With HSE06 + Boltzmann transport with a constant relaxation time, we obtain for Pt9Cu3B5 in P-62m, hexagonal (r2SCAN structure) (remark: the same calculation in r2SCAN missed its lab check on Hall coefficients for a constant mean free path; the mean Hall coefficient's sign depends on the scattering that is assumed; so anisotropic that a polycrystal's value can lie far from the mean) an ordinary Hall coefficient R0 at 295 K in a weak field parallel to a (negative for electron-like carriers) of -0.220 ×10⁻¹⁰ m³/C, an ordinary Hall coefficient R0 in the low-field limit (T = 295 K, H ∥ c, negative for electrons) of 10.1 ×10⁻¹⁰ m³/C and an orientation-averaged normal Hall coefficient at 295 K (low field, negative for n-type conduction) of 3.23 ×10⁻¹⁰ m³/C.

With RPBE on rescaled r2SCAN geometries, we obtain for a free-standing (110) nanofilm (thickness 0.41 nm) of iridium in Fm-3m, cubic (3 atomic layers, 300 K, current along [001]) (remark: not checked against measurements) a width-normalised Sharvin conductance GSh/W of 7.48 G₀/nm, a Sharvin conductance per unit cross section GSh/A of 1.41 ×10¹⁵ S/m², a ratio of ballistic conductance per cross-sectional area to that of the bulk of 0.699 and a σ/σ_bulk (same constant τ) of 0.370.

Calculations on 3-layer WSe2 with AbA BcB AbA stacking (sites lettered from the bottom, anions in capitals, doped by two symmetric gates, carriers at 300 K, atoms held fixed) with rev-vdW-DF2 with spin-orbit coupling (remark: not checked against measurements) yield a fraction of carriers in layer 1 from the bottom at an electron density of 1×10¹³ cm⁻² of 0.31, a fraction of carriers in layer 2 from the bottom at an electron density of 1×10¹³ cm⁻² of 0.37, a fraction of carriers in layer 3 from the bottom at an electron density of 1×10¹³ cm⁻² of 0.31, a fraction of carriers in layer 1 from the bottom at an electron density of 3×10¹³ cm⁻² of 0.33, a fraction of carriers in layer 2 from the bottom at an electron density of 3×10¹³ cm⁻² of 0.33 and a fraction of carriers in layer 3 from the bottom at an electron density of 3×10¹³ cm⁻² of 0.33.

Calculations on the BCC Mo(110)/BCC Mo(110) contact with a cubic (B1) HfN(001) interlayer 4 atomic layers thick (listed from the bottom up, matched at 7:5:7 surface cells, strained by up to 1.7%, each crystal's close-packed rows turned from the last one's by 9° then 9°) with PBEsol + Landauer transport (remark: the same calculation in r2SCAN missed its lab check on sharp joins of pure metals; an idealized interface) yield a RA product of 2.94 fΩ m², a mean reflection coefficient for electrons of 77.7 % and a Landauer conductance per unit area of 0.2638 ×10¹⁵ S/m².

With r2SCAN+rVV10, we obtain for •Si≡(Ge,O,Si) dangling bond near the interface of the HfO2/SiO2/Si0.75Ge0.25(001) stack with the Si0.75Ge0.25 strained to Si (0.6 Å into the Si0.75Ge0.25 from interface 1, the upper (001) face of Si0.75Ge0.25 against SiO2, total charge 0, reaction: Si• + NH3 → Si-NH2 + H) (remark: one path at one site in one model; the bonds that change differ from those named; the released atom ends up bonded, not free; the products have a lower arrangement; not checked against measurements) an activation energy of the reverse reaction of 0.23 eV.

With LAK on r2SCAN geometries, we obtain for an O atom (bonded to 3 In and 1 Zn; to 3 In and 2 Zn without the defect; 2.68 Å from the defect) at an O vacancy holding two H (charge +2; as one H on metal and a hydroxyl; the missing O was bonded to 3 In and 1 Zn; nearest metals Zn at 2.1 Å, In at 2.1 Å, In at 2.2 Å, In at 2.7 Å and Zn at 2.8 Å) in amorphous oxide of In and Zn in the atomic ratio 1:3 (remark: such values missed their lab check; a learned potential made the glass) a C_Q(¹⁷O) of 5.24 MHz.

Calculations on an In atom (bonded to 6 O; 3.84 Å from the defect) at an O vacancy holding one H (charge -1; as H on metal; the missing O was bonded to 4 In; nearest metals In at 1.7 Å, In at 1.9 Å, In at 2.2 Å, In at 3.1 Å and In at 3.7 Å) in In-Ga-Zn oxide (amorphous, 10:1:1 metal atomic ratio) with LAK on r2SCAN geometries (remark: such values missed their lab check, which had only other elements; a learned potential made the glass; it may ionize in a larger cell; metals trap two of the electrons, and in HSE06 such forms are almost never as stable as charge +1) yield a ¹¹⁵In NMR quadrupolar coupling parameter C_Q of -136 MHz.

Calculations on a single Sb-for-Co substitution 3.0 Å under the mixed Co–Si termination of CoSi(100) with r2SCAN+rVV10 on rescaled rev-vdW-DF2 geometries (remark: the same calculation in rev-vdW-DF2 missed its lab check on pure metals; the slab may have a lower magnetic state; the clean slab may be magnetic; run without spin, though it may be magnetic; metastable, as a structure with a displaced host atom lies over 1 eV lower) yield an E_sub (Sb from SbH3(g) − 3/2 H2(g), Co to FM bulk Co) of 3.51 eV.

Calculations on the reaction Ti(N(CH3)2)(Cp)* → Ti(Cp)* + N(CH3)2* on N/Ti-terminated TiN(100) with RPBE//rev-vdW-DF2 (remark: this method puts whole depositions too far uphill) yield a surface reaction energy ΔE, each adsorbate in its own cell of 0.91 eV.

With HSE06-D3(BJ)//r2SCAN+rVV10, we obtain for the reaction Mg(PEt3)2* + 2 Cl* → Mg vacancy + MgCl2(PEt3)2(g) at a top Mg atom (originally bonded to 5 Cl) on MgCl2 (10-14) surface (1.56 nm² cell) (remark: not checked against measurements; a state may be metastable) a ΔE_des of the etch product of 2.57 eV.

With r2SCAN meta-GGA, we obtain for carbon at an interstitial site in metallic silver in Fm-3m, cubic a ΔV_rel, 216-site supercell of 11.1 Å³, a distance from the point-defect atom to the closest silver atom of 2.17 Å and a Bader charge on the C point-defect atom of -0.75 e.

Calculations on an O atom (bonded to 2 Ga and 1 Zn; 3.77 Å from the defect) at interstitial H (charge -1; as a hydroxyl; nearest metals Ga at 2.3 Å, Zn at 2.4 Å, Zn at 2.7 Å, Zn at 2.8 Å and In at 3.0 Å) in In-Ga-Zn oxide (amorphous, 1:3:6 metal atomic ratio) with LAK on r2SCAN geometries (remark: such values missed their lab check; a learned potential made the glass; metals trap two of the electrons, and in HSE06 such forms are almost never as stable as charge +1) yield a C_Q(¹⁷O) of 4.87 MHz.

With a collision-limit estimate on ωB97M-V//PBE0-D3(BJ), we obtain for the gas-phase reaction [Li(OH)]2 → 2 Li(OH) (remark: not checked against measurements) a log10 k∞ (s⁻¹), upper bound, 200 °C of -10.9, a log10 k∞ (s⁻¹), upper bound, 300 °C of -6.0 and a log10 k∞ (s⁻¹), upper bound, 400 °C of -2.6.

With r2SCAN+rVV10, we obtain for a Si dangling bond (backed by three Si, a centre of the Pb family) near the interface of Si2N2O/Si(001) (0.8 Å into the Si from interface 1, total charge 0, reaction: Si• + HF → Si-F + H) (remark: one path at one site in one model; the released atom ends up bonded, not free; an end point may not be fully relaxed; not checked against measurements) an activation energy of the reverse reaction of 1.81 eV.

With r2SCAN meta-GGA, we obtain for a defect pair of a native oxygen interstitial and substitutional silicon on the aluminum site in α-aluminum(III) oxide in R-3c, rhombohedral (charge -1, atom: Al with 7 O at 1.82 to 2.36 Å, 2.0 Å from the defect) a net Bader charge on Al in the ground state of 2.51 e and a Bader charge difference Δq of Al (defective minus pristine crystal) of 0.00 e.

Calculations on an O atom (neighbours Ga at 1.87 Å (which has 5 O), Zn at 1.92 Å (4 O), Zn at 1.96 Å (4 O); 2.66 Å from the defect) at an O vacancy holding two H (charge +1; as two H on metals; the missing O was bonded to 1 Ga and 2 Zn; nearest metals Zn at 1.7 Å, Zn at 2.6 Å, Ga at 3.5 Å, Zn at 3.5 Å and Zn at 3.5 Å) in InGaZnO4 with an amorphous structure with LAK on r2SCAN geometries (remark: a learned potential made the glass; this form is never the stable one in HSE06) yield a ¹⁷O isotropic hfcc of -35.9 MHz, a ¹⁷O hyperfine coupling Axx (smallest-magnitude principal value) of -23.1 MHz, a principal ¹⁷O hyperfine coupling constant of intermediate magnitude of -23.5 MHz and a largest-magnitude principal component of the oxygen-17 hyperfine interaction of -61.1 MHz.